DFT results

With HSE03, we obtain for a two-dimensional crystal of TiMoSe4 (C2/m, #12) (2 ML) an E_vac − E_F of 5.90 eV.

Calculations on antifluorite dimagnesium carbide with HISS yield a theoretical energy gap of 1.74 eV.

Calculations on Ba2SrMg3O6 (C2, #5) with rigid-ion Morse (force field) yield an average volume per atom of 16.7 Å³ per atom.

With DFT (PBEsol), we obtain for Sr2SO5 (C2) an average volume per atom of 15.2 Å³ per atom.

Calculations on Fe at the Ni position (12-fold site) in TiNi5Si (P4/mmm, #123) (1 out of 20) with MACE-MPA-0 (machine-learned potential) yield a substitutional energy of 0.64 eV.

Calculations on the (11-20) surface of Pt3Cu4 (R3m) (4.0 Å film) with HSE06 hybrid DFT yield an E_vac − E_F of 4.83 eV.

With r2SCAN meta-GGA, we obtain for Ta at the Ti position in CaTiF6 (calcium hexafluorotitanate) (R-3, #148) (1 out of 4) a maximum local spin moment of 0.270 μ_B.

Calculations on Nb8Co (I4/mmm) with HISS yield a theoretical energy gap of 0.00 eV.

With r2SCAN meta-GGA, we obtain for Sr substituting for Ba in Ba2Cu6P3 (P-62m) (1 in 6) a cell length a of 7.796 Å, a c-axis length of 4.119 Å, an average distance from the dopant site to its 9 nearest neighbors of 3.261 Å and a ΔV_atom/V_atom of -1.533 %.

Calculations on a (10-10)-oriented surface of Pt3GeBi5 (P31m, #157) (22.7 Å thin film) with AM05 yield an average DOS within approximately ±0.2 eV of the Fermi level of 0.439 states/eV per atom.

Calculations on a (11-20)-oriented surface of ZrCo2P2 (P-3m1, #164) (5.4 Å thin film) with HSE06 hybrid DFT yield an average DOS within approximately ±0.2 eV of the Fermi level of 0.533 states/eV per atom.

Calculations on Ra2YOsO6 (Fm-3m, #225) with HSE06 hybrid DFT (remark: not the ground state) yield a theoretical widest band gap in the vicinity of the Fermi level of 1.816 eV, a theoretical E_LUMO − E_HOMO of 1.816 eV and a maximum local spin moment of 2.180 μ_B.

With r²SCAN+D3(BJ), we obtain for a (001)-oriented surface of Ba2SnBi2 (Immm, #71) (10.2 Å thin film) an E_vac − E_F of 1.31 eV.

Calculations on ZrTa2Ir2Ga2 (R-3m, #166) with DFT (PBEsol) (remark: without LO-TO splitting) yield an ω_max(Γ) of 229 cm^-1.

With SOGGA, we obtain for Sc5Pd4Zn (P4/mmm, #123) an average DOS within approximately ±0.4 eV of the Fermi level of 0.756 states/eV per atom.

Calculations on Se at the Te position in CsRbHgTe (F-43m, #216) (1 out of 8) with r2SCAN meta-GGA yield a cell length a of 8.778 Å, an average distance from the dopant site to its 8 nearest neighbors of 3.681 Å and a ΔV_atom/V_atom of -1.545 %.

With DFT (PBEsol), we obtain for the (110) surface of ScPtNiSn (F-43m) (9.0 Å film) an average DOS within approximately ±0.2 eV of the Fermi level of 0.679 states/eV per atom.

Calculations on Te at the I position (next to 3 K, 2 Na and 1 Tl) in K2NaTlI4 (P2/m, #10) (1 out of 16) with PBE0 yield a theoretical widest band gap in the vicinity of the Fermi level of 2.557 eV, a theoretical E_LUMO − E_HOMO of 1.885 eV, a net magnetic moment of the simulation cell (spin only) of 1 μ_B and a maximum local spin moment of 0.459 μ_B.

With DFT (PBEsol), we obtain for a (11-20)-oriented surface of Mg2Pd4In3 (P-3m1, #164) (9.1 Å thin film) an average DOS within approximately ±0.2 eV of the Fermi level of 0.404 states/eV per atom.

With DFT (PBEsol), we obtain for AgCu4AuSn2 (Amm2) an average DOS within approximately ±0.4 eV of the Fermi level of 0.266 states/eV per atom.

With r²SCAN+rVV10, we obtain for the neutral La vacancy in La2Ir3NiP4 (P-4m2, #115) (relative to the pure elements, supercell of 40 atoms) (remark: doubtful: it includes the strain energy of another functional's geometry) an E_form of 5.37 eV.

With vdW-DF, we obtain for ordered Zr0.5Ti0.5Se2 (P2/m, #10) an average DOS within approximately ±0.4 eV of the Fermi level of 0.256 states/eV per atom.

Calculations on Ga at the Mn position (next to 4 Co and 4 Mn) in Mn2CoAl (F-43m, #216) (1 out of 16) with r²SCAN+rVV10 yield a net magnetic moment of the simulation cell (spin only) of 60 μ_B and a maximum local spin moment of 3.628 μ_B.

With HSE06 hybrid DFT, we obtain for Sb at the Se position (site 2 of 3) in Cd2Zn4S3Se3 (Pm, #6) (1 out of 6) (remark: doubtful: the run may have ended in a false, metastable or unconverged electronic or spin state) a theoretical widest band gap in the vicinity of the Fermi level of 0.758 eV, a net magnetic moment of the simulation cell (spin only) of 0.000 μ_B and a maximum local spin moment of 0.000 μ_B.